Computed values

formula & symmetry & case & functional & remark & E$_f$ [eV] \\
\hline
Na$_2$BiInSe$_4$ & P2/m & neutral antisite sodium on the indium sublattice, relative to the pure elements, supercell of 32 atoms & HSE06 hybrid DFT & doubtful: it includes the strain energy of another functional's geometry & 1.39 \\